DFT results

Within r2SCAN with spin–orbit coupling, VTeS2 in P2/m, no. 10 is found to have a magnetic anisotropy constant of 0.22 MJ/m³ and a magnetic anisotropy energy of 0.12 meV per magnetic atom. Within r2SCAN with spin–orbit coupling, CaMnSi in P4/nmm, no. 129 is found to have a magnetic anisotropy constant of 0.28 MJ/m³. Within r2SCAN with spin–orbit coupling, LiCrHfSe4 in P2/m, no. 10 is found to have a magnetic anisotropy constant of 0.024 MJ/m³ and a magnetic anisotropy energy of 0.024 meV per magnetic atom. MoPt6In in P4/mmm was studied in r2SCAN with spin–orbit coupling, where its magnetic anisotropy constant equals 1.43 MJ/m³ and its magnetic anisotropy energy equals 1.1 meV per magnetic atom.